rev-vdW-DF2 predicts that ordered HgSe<sub>0.5</sub>Te<sub>0.5</sub> (C2/m) has an average distance from the Hg site to its 5 nearest neighbors of 2.952 Å.